| Compound | Space group | Case | Functional | Remark | Valence band maximum below the vacuum level [eV] |
|---|---|---|---|---|---|
| Mo2STe3 | C2/m, no. 12 | 2D slab, 1-layer slab | r²SCAN+rVV10 | doubtful | 5.43 |